PBE predicts that Ca3Co3In [Pm, no. 6] has a unit cell dimension a of 9.243 angstrom, a lattice parameter b of 3.961 angstrom, a length of lattice vector c of 16.58 angstrom and a β angle of the conventional unit cell of 90.00 °.